Computed values

DFT-r2SCAN run on CdZn₂STeSe (space group I2₁2₁2₁) finished: E_form = -0.6 eV/atom